First-principles data

amorphous Si3N4 surface with 4.3 NH2 nm⁻² and 4.3 NH nm⁻², reaction N-H* + Mo(NtBu)2(NMe2)2 → N-Mo(NtBu)2(NMe2)* + HNMe2 (Mo(NtBu)2(NMe2)2 = bis(tert-butylimido)bis(dimethylamido)molybdenum) at a full inhibitor layer of acetylacetone (enol) (bound by Hacac + NH2* → C5H7O2* + NH3; 3.4 per nm²), 1.16 nm² of surface per supercell | r²SCAN+rVV10 (remark: not checked against measurements; crowded by its periodic images; from a constrained structure, not a true saddle; its edge-sharing tetrahedra may be unusually reactive; one patch of a glass that a learned potential made; the slab has a lower form) | activation energy Ea referenced to the adsorbed state 7.29 eV